Calculated properties

Formula  Symmetry  Case  Theory  Remark  Hole eff. mass (directional harmonic avg.) [mₑ]
ZrCl4  P2/c, no. 13  -4.5% uniaxial strain along [010], other dimensions held  LDA  doubtful  1.576